{"compound": "indium gallium zinc oxide (InGaZnO4)", "space_group": "P2/m", "system": "interstitial gallium, Ga and Zn ordered in rows, charge +1, on the In site with 6 O at 2.15 to 2.21 Å, atom: In with 4 O at 2.10 to 2.17 Å, 3 Ga at 2.39 to 2.96 Å and 1 Zn at 2.94 Å, part of the defect", "method": "r2SCAN ΔSCF", "remark": "such values missed their lab check, which had only other elements; metastable, as the same atoms form a lower defect", "ΔEB(In 3d) relative to the perfect-crystal In site average [eV]": -0.19, "In 3d initial-state CLS vs. site-averaged In in the defect-free host [eV]": 0.52, "final-state contribution to the In 3d core-level shift relative to the average over In sites in the perfect crystal [eV]": -0.71}